Relaxed structures from a DFT study of SiBr3CH3 adsorbed on Si-terminated Mo5Si3(110)

They can include metastable forms and reference structures, such as a clean host or a free molecule. Learned potentials proposed many of the starting structures, and made any amorphous part.

A slab (Br3CH3Mo30Si25), relaxed in rev-vdW-DF2 with the first 21 atoms held:
62
Lattice="10.0396 0 0 -0.743 10.012 0 0 0 25" pbc="T T F"
Si 9.141 0.834 6
Si 7.344 2.503 6
Si 5.547 4.172 6
Si 3.75 5.84 6
Si 1.953 7.509 6
Si 0.156 9.178 6
Mo 6.842 0.161 7.01
Mo 1.4 1.508 7.01
Mo 3.248 3.498 7.01
Mo 7.846 4.845 7.01
Mo -0.346 6.835 7.01
Mo 4.251 8.183 7.01
Si 4.121 0.834 7.129
Si 0.527 4.172 7.129
Si 6.973 7.509 7.129
Mo 8.93 2.409 8.058
Mo 5.758 2.597 8.058
Mo 5.335 5.746 8.058
Mo 2.164 5.935 8.058
Mo 1.741 9.083 8.058
Mo 8.61 9.272 8.058
Mo 5.004 0.014 9.422
Si 0.783 0.844 9.396
Si 7.469 0.835 9.374
Mo 3.236 1.653 9.437
Mo 1.408 3.35 9.438
Si 3.871 4.168 9.373
Si 7.224 4.168 9.377
Mo -0.359 4.993 9.419
Mo 7.854 6.69 9.431
Si 0.281 7.509 9.374
Si 3.622 7.513 9.376
Mo 6.09 8.328 9.431
Mo 8.951 2.41 10.737
Mo 5.744 2.582 10.728
Mo 5.358 5.768 10.719
Mo 2.151 5.918 10.723
Mo 1.74 9.108 10.736
Mo 8.593 9.25 10.716
Mo 6.821 0.151 11.721
Mo 3.264 3.513 11.73
Mo 7.841 4.84 11.732
Mo -0.355 6.821 11.723
Mo 4.247 8.181 11.728
Si 4.131 0.821 11.812
Mo 1.396 1.51 11.846
Si 0.497 4.199 11.801
Si 6.971 7.507 11.855
Si 1.949 7.506 12.748
Si 9.097 0.79 12.76
Si 7.344 2.498 12.757
Si 5.549 4.178 12.763
Si 3.76 5.847 12.757
Si 0.125 9.145 12.767
Br 1.812 2.569 14.536
Br 4.2 0.011 15.513
H 0.018 9.366 15.717
Si 2.406 1.107 16.212
C 0.251 9.983 16.599
H 0.105 0.559 16.871
H 0.527 9.329 17.438
Br 2.916 2.384 17.959

A slab (Br3CH3Mo30Si25), relaxed in rev-vdW-DF2 with the first 21 atoms held:
62
Lattice="10.0396 0 0 -0.743 10.012 0 0 0 25" pbc="T T F"
Si 9.141 0.834 6
Si 7.344 2.503 6
Si 5.547 4.172 6
Si 3.75 5.84 6
Si 1.953 7.509 6
Si 0.156 9.178 6
Mo 6.842 0.161 7.01
Mo 1.4 1.508 7.01
Mo 3.248 3.498 7.01
Mo 7.846 4.845 7.01
Mo -0.346 6.835 7.01
Mo 4.251 8.183 7.01
Si 4.121 0.834 7.129
Si 0.527 4.172 7.129
Si 6.973 7.509 7.129
Mo 8.93 2.409 8.058
Mo 5.758 2.597 8.058
Mo 5.335 5.746 8.058
Mo 2.164 5.935 8.058
Mo 1.741 9.083 8.058
Mo 8.61 9.272 8.058
Mo 5.002 0.016 9.433
Si 0.775 0.837 9.378
Si 7.467 0.833 9.377
Mo 3.24 1.653 9.433
Mo 1.409 3.354 9.431
Si 3.872 4.172 9.377
Si 7.22 4.175 9.376
Mo -0.354 4.989 9.432
Mo 7.853 6.692 9.432
Si 0.277 7.507 9.377
Si 3.629 7.508 9.376
Mo 6.092 8.328 9.431
Mo 8.944 2.427 10.723
Mo 5.738 2.577 10.722
Mo 5.351 5.763 10.727
Mo 2.147 5.919 10.725
Mo 1.762 9.104 10.717
Mo 8.594 9.256 10.727
Mo 6.842 0.159 11.734
Mo 1.401 1.508 11.738
Mo 3.247 3.495 11.736
Mo 7.846 4.845 11.732
Mo -0.346 6.835 11.736
Mo 4.253 8.185 11.733
Si 0.531 4.168 11.841
Si 6.972 7.51 11.844
Si 4.122 0.834 11.855
Si 0.165 9.179 12.747
Si 9.141 0.839 12.757
Si 7.34 2.502 12.754
Si 5.547 4.168 12.754
Si 3.746 5.839 12.757
Si 1.956 7.516 12.754
Br 9.243 5.518 15.453
Br 5.996 7.114 15.592
Br 8.973 9.015 16.356
Si 8.005 7.016 16.546
C 7.858 6.541 18.333
H 7.383 5.553 18.415
H 8.856 6.5 18.792
H 7.245 7.282 18.866

A slab (Br3CH3Mo30Si25), relaxed in rev-vdW-DF2 with the first 21 atoms held:
62
Lattice="10.0396 0 0 -0.743 10.012 0 0 0 25" pbc="T T F"
Si 9.141 0.834 6
Si 7.344 2.503 6
Si 5.547 4.172 6
Si 3.75 5.84 6
Si 1.953 7.509 6
Si 0.156 9.178 6
Mo 6.842 0.161 7.01
Mo 1.4 1.508 7.01
Mo 3.248 3.498 7.01
Mo 7.846 4.845 7.01
Mo -0.346 6.835 7.01
Mo 4.251 8.183 7.01
Si 4.121 0.834 7.129
Si 0.527 4.172 7.129
Si 6.973 7.509 7.129
Mo 8.93 2.409 8.058
Mo 5.758 2.597 8.058
Mo 5.335 5.746 8.058
Mo 2.164 5.935 8.058
Mo 1.741 9.083 8.058
Mo 8.61 9.272 8.058
Mo 5.003 0.016 9.433
Si 0.774 0.838 9.376
Si 7.468 0.832 9.377
Mo 3.24 1.652 9.433
Mo 1.409 3.354 9.431
Si 3.872 4.17 9.377
Si 7.223 4.172 9.376
Mo -0.353 4.99 9.432
Mo 7.853 6.691 9.432
Si 0.278 7.506 9.377
Si 3.629 7.51 9.377
Mo 6.091 8.328 9.432
Mo 8.946 2.425 10.727
Mo 5.74 2.575 10.722
Mo 5.352 5.762 10.723
Mo 2.149 5.918 10.727
Mo 1.761 9.105 10.717
Mo 8.595 9.253 10.725
Mo 6.84 0.159 11.736
Mo 1.402 1.509 11.732
Mo 3.247 3.497 11.734
Mo 7.846 4.846 11.733
Mo -0.346 6.835 11.736
Mo 4.252 8.184 11.738
Si 0.528 4.171 11.844
Si 6.968 7.513 11.842
Si 4.121 0.835 11.855
Si 1.954 7.519 12.747
Si 9.14 0.83 12.756
Si 7.34 2.503 12.754
Si 5.545 4.166 12.754
Si 3.754 5.841 12.757
Si 0.163 9.181 12.755
Br 8.431 6.264 15.463
Br 0.238 3.152 15.591
Br 1.899 6.267 16.364
Si -0.016 5.144 16.551
C 9.564 4.95 18.339
H 8.618 4.396 18.418
H 9.444 5.938 18.804
H 0.312 4.394 18.866

A slab (Br3CH3Mo30Si25), relaxed in rev-vdW-DF2 with the first 21 atoms held:
62
Lattice="10.0396 0 0 -0.743 10.012 0 0 0 25" pbc="T T F"
Si 9.141 0.834 6
Si 7.344 2.503 6
Si 5.547 4.172 6
Si 3.75 5.84 6
Si 1.953 7.509 6
Si 0.156 9.178 6
Mo 6.842 0.161 7.01
Mo 1.4 1.508 7.01
Mo 3.248 3.498 7.01
Mo 7.846 4.845 7.01
Mo -0.346 6.835 7.01
Mo 4.251 8.183 7.01
Si 4.121 0.834 7.129
Si 0.527 4.172 7.129
Si 6.973 7.509 7.129
Mo 8.93 2.409 8.058
Mo 5.758 2.597 8.058
Mo 5.335 5.746 8.058
Mo 2.164 5.935 8.058
Mo 1.741 9.083 8.058
Mo 8.61 9.272 8.058
Mo 5.003 0.017 9.432
Si 0.777 0.834 9.377
Si 7.468 0.831 9.376
Mo 3.239 1.653 9.431
Mo 1.408 3.353 9.433
Si 3.873 4.169 9.378
Si 7.221 4.173 9.377
Mo -0.354 4.99 9.433
Mo 7.853 6.69 9.431
Si 0.276 7.51 9.376
Si 3.629 7.511 9.377
Mo 6.092 8.326 9.432
Mo 8.95 2.429 10.721
Mo 5.744 2.58 10.723
Mo 5.351 5.762 10.727
Mo 2.144 5.914 10.717
Mo 1.759 9.099 10.725
Mo 8.594 9.255 10.727
Mo 6.841 0.161 11.732
Mo 1.401 1.511 11.736
Mo 3.247 3.498 11.738
Mo 7.846 4.847 11.734
Mo -0.347 6.833 11.733
Mo 4.252 8.183 11.735
Si 4.117 0.839 11.841
Si 6.973 7.508 11.845
Si 0.526 4.172 11.855
Si 3.741 5.839 12.748
Si 9.141 0.838 12.754
Si 7.349 2.505 12.754
Si 5.547 4.168 12.757
Si 1.95 7.502 12.754
Si 0.159 9.18 12.757
Br 4.711 9.536 15.44
Br 7.953 7.93 15.599
Br 4.968 6.046 16.367
Si 5.942 8.043 16.546
C 6.087 8.532 18.33
H 6.564 9.519 18.404
H 5.088 8.58 18.785
H 6.696 7.795 18.87

A slab (Br3CH3Mo30Si25), relaxed in rev-vdW-DF2 with the first 21 atoms held:
62
Lattice="10.0396 0 0 -0.743 10.012 0 0 0 25" pbc="T T F"
Si 9.141 0.834 6
Si 7.344 2.503 6
Si 5.547 4.172 6
Si 3.75 5.84 6
Si 1.953 7.509 6
Si 0.156 9.178 6
Mo 6.842 0.161 7.01
Mo 1.4 1.508 7.01
Mo 3.248 3.498 7.01
Mo 7.846 4.845 7.01
Mo -0.346 6.835 7.01
Mo 4.251 8.183 7.01
Si 4.121 0.834 7.129
Si 0.527 4.172 7.129
Si 6.973 7.509 7.129
Mo 8.93 2.409 8.058
Mo 5.758 2.597 8.058
Mo 5.335 5.746 8.058
Mo 2.164 5.935 8.058
Mo 1.741 9.083 8.058
Mo 8.61 9.272 8.058
Mo 5.003 0.015 9.431
Si 0.771 0.838 9.376
Si 7.47 0.834 9.374
Mo 3.239 1.653 9.431
Mo 1.41 3.351 9.421
Si 3.874 4.173 9.373
Si 7.229 4.181 9.396
Mo -0.358 4.99 9.436
Mo 7.854 6.688 9.438
Si 0.277 7.506 9.374
Si 3.63 7.505 9.377
Mo 6.087 8.33 9.419
Mo 8.93 2.432 10.736
Mo 5.741 2.575 10.716
Mo 5.357 5.747 10.736
Mo 2.15 5.92 10.728
Mo 1.764 9.105 10.719
Mo 8.597 9.256 10.725
Mo 6.834 0.147 11.723
Mo 1.397 1.507 11.727
Mo 3.229 3.488 11.719
Mo -0.331 6.848 11.733
Mo 4.248 8.178 11.732
Si 0.538 4.158 11.808
Mo 7.844 4.847 11.842
Si 6.943 7.535 11.803
Si 4.121 0.832 11.855
Si 9.139 0.833 12.752
Si 7.313 2.47 12.765
Si 5.505 4.128 12.761
Si 3.75 5.835 12.756
Si 1.955 7.517 12.764
Si 0.166 9.185 12.757
Br 8.275 5.898 14.545
Br 0.842 3.538 15.463
H 7.524 2.587 15.699
Si 9.012 4.473 16.195
C 7.71 3.214 16.584
H 6.775 3.716 16.873
H 8.054 2.578 17.414
Br 9.432 5.772 17.95

A slab (Br3CH3Mo30Si25), relaxed in rev-vdW-DF2 with the first 21 atoms held:
62
Lattice="10.0396 0 0 -0.743 10.012 0 0 0 25" pbc="T T F"
Si 9.141 0.834 6
Si 7.344 2.503 6
Si 5.547 4.172 6
Si 3.75 5.84 6
Si 1.953 7.509 6
Si 0.156 9.178 6
Mo 6.842 0.161 7.01
Mo 1.4 1.508 7.01
Mo 3.248 3.498 7.01
Mo 7.846 4.845 7.01
Mo -0.346 6.835 7.01
Mo 4.251 8.183 7.01
Si 4.121 0.834 7.129
Si 0.527 4.172 7.129
Si 6.973 7.509 7.129
Mo 8.93 2.409 8.058
Mo 5.758 2.597 8.058
Mo 5.335 5.746 8.058
Mo 2.164 5.935 8.058
Mo 1.741 9.083 8.058
Mo 8.61 9.272 8.058
Mo 5.01 0.011 9.398
Si 0.774 0.839 9.381
Si 7.477 0.844 9.379
Mo 3.232 1.66 9.428
Si 3.872 4.17 9.379
Si 7.225 4.172 9.38
Mo 7.862 6.684 9.428
Si 0.277 7.508 9.379
Si 3.62 7.502 9.382
Mo 6.086 8.335 9.398
Mo 1.416 3.347 9.463
Mo -0.361 4.998 9.463
Mo 5.744 2.604 10.732
Mo 5.354 5.738 10.725
Mo 1.732 9.101 10.726
Mo 8.617 9.259 10.734
Mo 8.967 2.449 10.754
Mo 2.129 5.898 10.759
Mo 6.835 0.151 11.706
Mo 4.254 8.186 11.717
Si 4.188 0.771 11.758
Mo 1.44 1.49 11.817
Mo 3.275 3.458 11.812
Mo 7.825 4.884 11.816
Mo -0.388 6.859 11.813
Si 6.905 7.57 11.757
Si 0.533 4.178 11.913
Si 7.326 2.481 12.748
Si 3.773 5.858 12.742
Si 1.969 7.534 12.743
Si 9.121 0.818 12.753
Si 5.548 4.175 12.803
Si 0.158 9.179 12.804
Br 2.436 2.41 14.11
Br 8.669 5.943 14.113
Si 0.518 4.162 14.387
H 8.791 2.575 15.189
Br 1.835 5.569 15.632
C 9.591 3.161 15.666
H 0.223 2.475 16.2
H 9.138 3.854 16.389
